First-principles data

Calculations on the Lu-rich antiphase boundary on (1 0 1) with displacement vector 1/2[1 -1 0] in L12 Al3Lu with PBEsol + Landauer transport (remark: the same calculation in r2SCAN missed its lab check on pure metals' clean boundaries) yield a specific resistance of 1.44 fΩ m², a mean electron reflection probability of 46.4 % and a Landauer conductance per area of 0.3220 ×10¹⁵ S/m².

With r2SCAN + Landauer transport, we obtain for the bcc Mo(110) / Pnma Rh2Si(010) junction (bottom-up sequence, lattice matching 6:1 (surface cells), largest strain 2.4%, in-plane rotation of close-packed rows 5° per successive crystal) (remark: this method missed its lab check on sharp joins of pure metals; an idealized interface) a specific resistance of 2.60 fΩ m², a mean electron reflection probability (incident from the lower Mo) of 79.2 %, a mean electron reflection probability (incident from the upper Rh2Si) of 49.4 % and a Landauer conductance per area of 0.2470 ×10¹⁵ S/m².

With LAK + Landauer transport, we obtain for the Σ19 (532)[-111] symmetric tilt grain boundary in CsCl-type IrAl (remark: the same calculation in r2SCAN missed its lab check on pure metals' clean boundaries; may not be converged) a specific resistance of 8.03 fΩ m², a mean electron reflection probability of 69.4 % and a Landauer conductance per area of 0.08644 ×10¹⁵ S/m².

Calculations on the C54 TiSi2(001) / 7.7 N atoms per nm² / bcc Mo(110) junction (layers listed bottom to top, 4:11 surface-cell match, strain up to 2%, close-packed rows of each crystal rotated 13° from those of the previous one, a < b < c setting) with PBEsol + Landauer transport (remark: the same calculation in r2SCAN missed its lab check on sharp joins of pure metals; an idealized interface; a lower structure may exist) yield a specific resistance of 1.93 fΩ m², a mean electron reflection probability (incident from the lower TiSi2) of 42.7 %, a mean electron reflection probability (incident from the upper Mo) of 74.4 % and a Landauer conductance per area of 0.3041 ×10¹⁵ S/m².

Calculations on the Σ35 (513)[11-2] symmetric tilt grain boundary in fcc Cu with PBEsol + Landauer transport (remark: the same calculation in r2SCAN missed its lab check) yield a specific resistance of 0.104 fΩ m², a mean electron reflection probability of 10.8 % and a Landauer conductance per area of 1.032 ×10¹⁵ S/m².

Calculations on the Σ21 (4-21)[11-2] symmetric tilt grain boundary in CsCl-type RhAl with LAK + Landauer transport (remark: the same calculation in r2SCAN missed its lab check on pure metals' clean boundaries) yield a specific resistance of 4.21 fΩ m², a mean electron reflection probability of 63.8 % and a Landauer conductance per area of 0.1516 ×10¹⁵ S/m².

Calculations on the hcp Ru(0001) / P-3m1 Pt2Al3(11-20) junction (bottom-to-top order, commensurate at 12:2 surface unit cells, ≤2.1% strain, close-packed directions aligned) with LAK + Landauer transport (remark: the same calculation in r2SCAN missed its lab check on sharp joins of pure metals; an idealized interface) yield a specific resistance of 2.38 fΩ m², a mean electron reflection probability (incident from the lower Ru) of 84.0 %, a mean electron reflection probability (incident from the upper Pt2Al3) of 44.3 % and a Landauer conductance per area of 0.2690 ×10¹⁵ S/m².

With r2SCAN + Landauer transport, we obtain for the Σ13 (31-40)[0001] symmetric tilt grain boundary in hcp Ti (remark: this method missed its lab check; a lower structure may exist) a specific resistance of 3.08 fΩ m², a mean electron reflection probability of 64.9 % and a Landauer conductance per area of 0.2111 ×10¹⁵ S/m².

With PBEsol with spin–orbit coupling + Landauer transport, we obtain for the Ta-terminated rock-salt TaN(111) / bcc W(110) junction (listed from the bottom up, matched at 5:6 surface cells, strained by up to 1%, each crystal's close-packed rows turned from the last one's by 19°) (remark: the same calculation in r2SCAN missed its lab check on sharp joins of pure metals; an idealized interface) a specific resistance of 1.90 fΩ m², a mean electron reflection probability (incident from the lower TaN) of 77.9 %, a mean electron reflection probability (incident from the upper W) of 54.0 % and a Landauer conductance per area of 0.3479 ×10¹⁵ S/m².

With LAK + Landauer transport, we obtain for the Σ5 (310)[001] symmetric tilt grain boundary in rock-salt TiC (remark: the same calculation in r2SCAN missed its lab check on pure metals' clean boundaries) a specific resistance of 25.2 fΩ m², a mean electron reflection probability of 88.9 % and a Landauer conductance per area of 0.03524 ×10¹⁵ S/m².

Calculations on the asymmetric 43.2° grain boundary (5 -8 4)/(-10 -2 1) (Σ35) in fluorite PtAl2 with PBEsol + Landauer transport (remark: the same calculation in r2SCAN missed its lab check on pure metals' clean boundaries; may depend on the cell's size) yield a specific resistance of 0.843 fΩ m², a mean electron reflection probability (incident from the (5 -8 4) grain) of 43.4 %, a mean electron reflection probability (incident from the (-10 -2 1) grain) of 44.1 % and a Landauer conductance per area of 0.5187 ×10¹⁵ S/m².

Calculations on the CsCl-type NiAl(110)/3.4 Cl atoms per nm²/CsCl-type NiAl(110) junction (bottom layer named first, in-plane close-packed directions parallel) with r2SCAN + Landauer transport (remark: this method missed its lab check on sharp joins of pure metals; an idealized interface; a lower structure may exist) yield a specific resistance of 0.957 fΩ m², a mean electron reflection probability of 49.6 % and a Landauer conductance per area of 0.5177 ×10¹⁵ S/m².

Calculations on the IrAl(110) (CsCl-type) / TiN(111) (rock-salt, 7 atomic layers, Ti-terminated) / IrAl(110) (CsCl-type) stack (bottom-to-top order, 6:10:6 commensurate interface supercell (surface cells per layer), max. strain 1.3%, layer-to-layer twist of close-packed rows 19°, then 19°) with PBEsol + Landauer transport (remark: the same calculation in r2SCAN missed its lab check on sharp joins of pure metals; an idealized interface) yield a specific resistance of 9.23 fΩ m², a mean electron reflection probability of 74.7 % and a Landauer conductance per area of 0.08093 ×10¹⁵ S/m².

With r2SCAN + Landauer transport, we obtain for Mo substituting for Si at the asymmetric 60° grain boundary (-9 3 4)/(-5 -1 20) in C11b MoSi2 (lowest arrangement found, 3.32 antisite atoms per nm²) (remark: this method missed its lab check on pure metals' clean boundaries; sensitive to the cell, as the crystal has few channels) a specific resistance of 27.7 fΩ m², a mean electron reflection probability (incident from the (-9 3 4) grain) of 76.0 %, a mean electron reflection probability (incident from the (-5 -1 20) grain) of 79.6 % and a Landauer conductance per area of 0.02814 ×10¹⁵ S/m².

Calculations on the hcp Ru(0001) / Ti-terminated C49 TiSi2(010) junction (bottom-up sequence, lattice matching 12:6 (surface cells), largest strain 1.8%, in-plane rotation of close-packed rows 14° per successive crystal) with r2SCAN + Landauer transport (remark: this method missed its lab check on sharp joins of pure metals; an idealized interface) yield a specific resistance of 7.02 fΩ m², a mean electron reflection probability (incident from the lower Ru) of 93.8 %, a mean electron reflection probability (incident from the upper TiSi2) of 52.1 % and a Landauer conductance per area of 0.1039 ×10¹⁵ S/m².

Calculations on the Σ7 (321)[-111] symmetric tilt grain boundary in fluorite CoSi2 with LAK + Landauer transport (remark: the same calculation in r2SCAN missed its lab check on pure metals' clean boundaries) yield a specific resistance of 2.07 fΩ m², a mean electron reflection probability of 62.4 % and a Landauer conductance per area of 0.3014 ×10¹⁵ S/m².

With PBEsol + Landauer transport, we obtain for the Σ3 (441)/(225)[1-10] asymmetric tilt grain boundary in bcc Mo (remark: the same calculation in r2SCAN missed its lab check) a specific resistance of 0.857 fΩ m², a mean electron reflection probability (incident from the (441) grain) of 50.7 %, a mean electron reflection probability (incident from the (225) grain) of 52.1 % and a Landauer conductance per area of 0.5994 ×10¹⁵ S/m².

With LAK + Landauer transport, we obtain for the Σ77 (8-23)[11-2] symmetric tilt grain boundary in fcc Ir (remark: the same calculation in r2SCAN missed its lab check) a specific resistance of 0.455 fΩ m², a mean electron reflection probability of 47.7 % and a Landauer conductance per area of 1.049 ×10¹⁵ S/m².

Calculations on the bcc W(110) / L10 TiAl(101) junction (bottom-to-top order, commensurate at 12:6 surface unit cells, ≤2.4% strain, close-packed directions aligned) with r2SCAN + Landauer transport (remark: this method missed its lab check on sharp joins of pure metals; an idealized interface; may not be converged; its magnetic state is unsure) yield a specific resistance of 2.80 fΩ m², a mean electron reflection probability (incident from the lower W) of 72.8 %, a mean electron reflection probability (incident from the upper TiAl) of 51.5 % and a Landauer conductance per area of 0.2217 ×10¹⁵ S/m².

With PBEsol + Landauer transport, we obtain for the hcp Ru(0001) / D022 Al3Ti(112) junction (bottom-up sequence, lattice matching 13:3 (surface cells), largest strain 2%, in-plane rotation of close-packed rows 21° per successive crystal) (remark: the same calculation in r2SCAN missed its lab check on sharp joins of pure metals; an idealized interface) a specific resistance of 1.62 fΩ m², a mean electron reflection probability (incident from the lower Ru) of 79.5 %, a mean electron reflection probability (incident from the upper Al3Ti) of 32.5 % and a Landauer conductance per area of 0.3457 ×10¹⁵ S/m².

Calculations on the hcp Os(0001) / bcc Mo(110) junction (listed from the bottom up, matched at 15:14 surface cells, strained by up to 0.7%, each crystal's close-packed rows turned from the last one's by 11°) with r2SCAN + Landauer transport (remark: this method missed its lab check; an idealized interface) yield a specific resistance of 0.930 fΩ m², a mean electron reflection probability (incident from the lower Os) of 59.1 %, a mean electron reflection probability (incident from the upper Mo) of 49.9 % and a Landauer conductance per area of 0.5856 ×10¹⁵ S/m².

Calculations on the hcp-Ti(0001)/hcp-Ru(0001) interface (mean of 3 small samples, listed from the bottom up, matched at 13:16 surface cells, strained by up to 1.1%, each crystal's close-packed rows turned from the last one's by 14°, with about 50% of the atoms exchanged at random between the two interfacial planes) with r2SCAN + Landauer transport (remark: this method missed its lab check on sharp joins of pure metals; the mixing is imposed, and needn't be stable; may not be converged; its magnetic state is unsure) yield a specific resistance of 2.35 fΩ m².

Calculations on the Σ43 (335)[1-10] symmetric tilt grain boundary in rock-salt ZrN with PBEsol + Landauer transport (remark: the same calculation in r2SCAN missed its lab check on pure metals' clean boundaries) yield a specific resistance of 1.30 fΩ m², a mean electron reflection probability of 60.0 % and a Landauer conductance per area of 0.4616 ×10¹⁵ S/m².

With r2SCAN + Landauer transport, we obtain for the [1-210] symmetric tilt grain boundary with boundary plane (10-16) in hcp Re (remark: this method missed its lab check; may depend on the cell's size; the boundary changed form in its last relaxation; may not be converged) a specific resistance of 1.26 fΩ m², a mean electron reflection probability of 64.9 % and a Landauer conductance per area of 0.5162 ×10¹⁵ S/m².

Calculations on the Σ7 (0001) twist grain boundary in hcp Zr with PBEsol + Landauer transport (remark: the same calculation in r2SCAN missed its lab check; may include another fault beside the boundary) yield a specific resistance of 2.38 fΩ m², a mean electron reflection probability of 60.6 % and a Landauer conductance per area of 0.2544 ×10¹⁵ S/m².

Calculations on the Σ7 (111) twist grain boundary in fcc Au with LAK + Landauer transport (remark: the same calculation in r2SCAN missed its lab check) yield a specific resistance of 0.115 fΩ m², a mean electron reflection probability of 8.87 % and a Landauer conductance per area of 0.7742 ×10¹⁵ S/m².

Calculations on the rock-salt TaC(001) / bcc W(110) junction (bottom-up sequence, lattice matching 5:7 (surface cells), largest strain 0.3%, in-plane rotation of close-packed rows 9° per successive crystal) with PBEsol + Landauer transport (remark: the same calculation in r2SCAN missed its lab check on sharp joins of pure metals; an idealized interface) yield a specific resistance of 1.97 fΩ m², a mean electron reflection probability (incident from the lower TaC) of 64.7 %, a mean electron reflection probability (incident from the upper W) of 63.5 % and a Landauer conductance per area of 0.3253 ×10¹⁵ S/m².

Calculations on the Si-terminated fluorite CoSi2(111) / B20 CoSi(001) junction (bottom-up sequence, lattice matching 5:3 (surface cells), largest strain 2.5%, in-plane rotation of close-packed rows 7° per successive crystal) with PBEsol + Landauer transport (remark: the same calculation in r2SCAN missed its lab check on sharp joins of pure metals; an idealized interface; sensitive to the cell, as the crystal has few channels; its magnetic state is unsure) yield a specific resistance of 23.6 fΩ m², a mean electron reflection probability (incident from the lower CoSi2) of 96.1 %, a mean electron reflection probability (incident from the upper CoSi) of 60.2 % and a Landauer conductance per area of 0.03308 ×10¹⁵ S/m².

With PBEsol + Landauer transport, we obtain for the hcp Ru(0001) / TiSi(010) (FeB type) junction (bottom-up sequence, lattice matching 15:3 (surface cells), largest strain 1.6%, in-plane rotation of close-packed rows 8° per successive crystal) (remark: the same calculation in r2SCAN missed its lab check on sharp joins of pure metals; an idealized interface) a specific resistance of 4.09 fΩ m², a mean electron reflection probability (incident from the lower Ru) of 90.4 %, a mean electron reflection probability (incident from the upper TiSi) of 39.8 % and a Landauer conductance per area of 0.1591 ×10¹⁵ S/m².

Calculations on the Σ55 (756)[11-2] symmetric tilt grain boundary in bcc Nb with LAK + Landauer transport (remark: the same calculation in r2SCAN missed its lab check) yield a specific resistance of 0.514 fΩ m², a mean electron reflection probability of 48.7 % and a Landauer conductance per area of 0.9474 ×10¹⁵ S/m².

Calculations on the Σ25 (430)[001] symmetric tilt grain boundary in CsCl-type RuAl with r2SCAN + Landauer transport (remark: this method missed its lab check on pure metals' clean boundaries; may depend on the cell's size) yield a specific resistance of 0.849 fΩ m², a mean electron reflection probability of 53.5 % and a Landauer conductance per area of 0.6309 ×10¹⁵ S/m².

With r2SCAN + Landauer transport, we obtain for the bcc Mo(110)–fcc Cu(111) heterointerface (interfacial N, Γ = 7.8 atoms/nm²) (bottom-up sequence, lattice matching 11:14 (surface cells), largest strain 1.7%, in-plane rotation of close-packed rows 4° per successive crystal) (remark: this method missed its lab check on sharp joins of pure metals; an idealized interface) a specific resistance of 1.07 fΩ m², a mean electron reflection probability (incident from the lower Mo) of 55.6 %, a mean electron reflection probability (incident from the upper Cu) of 54.1 % and a Landauer conductance per area of 0.5116 ×10¹⁵ S/m².